Simulation summary

DFT (r2SCAN) gives Ba2IrNbO6 [Fm-3m] a square root of the per-axis mean-square displacement (MSD) of Ba at 298 K of 0.073 angstrom, a square root of the per-axis mean-square displacement (MSD) of Ir at 298 K of 0.046 angstrom, a square root of the per-axis mean-square displacement (MSD) of Nb at 298 K of 0.053 angstrom and a square root of the per-axis mean-square displacement (MSD) of O at 298 K of 0.077 angstrom.
r2SCAN+rVV10 gives monoclinic CsBa$_2$Br$_5$ [P2$_1$/c] a square root of the per-axis mean-square displacement (MSD) of Cs at 298 K of 0.165 angstrom, a square root of the per-axis mean-square displacement (MSD) of Ba at 298 K of 0.134 angstrom and a square root of the per-axis mean-square displacement (MSD) of Br at 298 K of 0.152 angstrom.